- clean m-HfO2(-111), C atom (bonded to 2 H, C and S) of intact adsorbed EtSH, adsorption density 0.76 nm⁻²: r2SCAN+rVV10 (remark: at best metastable, as a reacted form is lower) shortest C–H bond length 1.09 Å, d_max(C–H) 1.10 Å, bond length d(C-C) 1.52 Å, interatomic distance between bonded C and S atoms 1.83 Å, vertical position with respect to the top non-H surface atom prior to adsorption 2.0 Å
- Ru(0001), with a quarter layer of O in hcp hollows (2×2), C atom (bonded to 3 H and C; 1.6 Å above the adsorbate-free surface's top heavy atom) of intact adsorbed C2H6, coverage 0.99 per nm²: r2SCAN+rVV10 shortest C–H bond length 1.09 Å, d_max(C–H) 1.13 Å, bond length d(C-C) 1.52 Å
- (101)-oriented α-cristobalite SiO2 with surface concentrations of 2.4 × 10¹⁴ OSi(CH3)3/cm² and 2.4 × 10¹⁴ OH/cm², C atom (bonded to 3 H and Al; one of 3 alike) of intact adsorbed AlMe3, adsorption density 0.61 nm⁻²: r2SCAN+rVV10 (remark: one of several forms of this termination) shortest C–H bond length 1.09 Å, d_max(C–H) 1.10 Å, interatomic distance between bonded C and Al atoms 1.98 Å, vertical position with respect to the top non-H surface atom prior to adsorption -0.5 Å
- p(2×1)-O/Mo(110) (0.5 ML, threefold hollow), C atom (bonded to 2 H, C and Al; C-C 1.53 Å, C-Al 2.03 Å) of intact adsorbed AlEt3, adsorption density 0.89 nm⁻²: r2SCAN+rVV10 (remark: at best metastable, as a reacted form is lower) shortest C–H bond length 1.10 Å, d_max(C–H) 1.12 Å, vertical position with respect to the top non-H surface atom prior to adsorption 1.6 Å
- (0001)-oriented α-Al2O3 with its surface hydroxylated to 15.3 bridging OH per nm², C atom (bonded to 3 H and B; one of 3 alike) of intact adsorbed BMe3, adsorption density 0.73 nm⁻²: r2SCAN+rVV10 shortest C–H bond length 1.09 Å, d_max(C–H) 1.10 Å, interatomic distance between bonded C and B atoms 1.62 Å, vertical position with respect to the top non-H surface atom prior to adsorption 2.5 Å
- clean RuAl(110), C atom (bonded to 3 H and N; one of 6 alike) of intact adsorbed Ta(NMe2)5, adsorption density 1.00 nm⁻²: r2SCAN+rVV10 (remark: at best metastable, as a reacted form is lower) shortest C–H bond length 1.08 Å, d_max(C–H) 1.10 Å, interatomic distance between bonded C and N atoms 1.47 Å, vertical position with respect to the top non-H surface atom prior to adsorption 3.2 Å
- bare (110)-oriented tungsten surface, C atom (in C2H5Zn; bonded to 3 H and C) of reacted ZnEt2 (split into C2H5Zn (on W) and C2H5 (on W)), adsorption density 0.88 nm⁻²: r2SCAN+rVV10 (remark: other products may be lower) shortest C–H bond length 1.09 Å, d_max(C–H) 1.10 Å, bond length d(C-C) 1.53 Å, vertical position with respect to the top non-H surface atom prior to adsorption 4.1 Å